Computed values

## rhombohedral SrPb2V6O18 [R3m, no. 160]
r²SCAN results
net magnetic moment μ: 0.00 μB per atom

## hexagonal ZnTiSn [P63/mmc, no. 194]
RPBE results
net magnetic moment μ: 0.30 μB per atom

## YMoSe3 [P3m1], +0.75% uniaxial strain along [11-20]
PBE+D3(BJ) results
net magnetic moment μ: 0.25 μB per atom

## orthorhombic NbMnC [Pnc2, no. 30], ε_[001] = +2.4%, uniaxial
r²SCAN results
net magnetic moment μ: 0.70 μB per atom

## cubic tetrairon mononitride (Fe4N) [Pm-3m, no. 221]
GGA-PBE results
net magnetic moment μ: 1.99 μB per atom
experimental value: saturation moment per atom 1.8 μB (approximate, magnetometer)

## tetragonal Fe3Co3Ga2C [P4mm, no. 99]
rSCAN results
net magnetic moment μ: 1.17 μB per atom

## cubic LiSrTiH6 [F-43m, no. 216]
WC results
net magnetic moment μ: 0.11 μB per atom

## rhombohedral silver chromium disulfide (AgCrS2) [R3m, no. 160], alternating spin-up and spin-down (10-10) planes
GGA-PBE results
net magnetic moment μ: 0.00 μB per atom

## tetragonal Sr2VNbO6 [P4/mmm, no. 123], (001) in-plane biaxial strain of -2.25%
GGA-PBE results
net magnetic moment μ: 0.16 μB per atom

## orthorhombic FePtNi2 [Pmma, no. 51], ε_[100] = -1.2%, uniaxial
RPBE results
net magnetic moment μ: 1.20 μB per atom

## tetragonal MnFe5Ni6 [P4/mmm, no. 123], (001) in-plane biaxial strain of -3%
GGA-PBE results
net magnetic moment μ: 1.41 μB per atom

## WMo2VS8 [P3m1], +3% biaxial strain in the (0001) plane
r²SCAN results
net magnetic moment μ: 0.08 μB per atom

## rhombohedral K2SrMn2F8 [R-3m, no. 166]
r²SCAN results
net magnetic moment μ: 0.00 μB per atom

## FeCoB2 [Amm2], +4.5% shear strain between [001] and [100]
revPBE results
net magnetic moment μ: 0.22 μB per atom

## monoclinic MgMnZnN3 [Cc, no. 9], alternating spin-up and spin-down (001) planes
optB88-vdW results
net magnetic moment μ: 0.00 μB per atom

## CrPSe4, sheet, +1.5% biaxial strain in its plane
GGA-PBEsol results
net magnetic moment μ: 0.50 μB per atom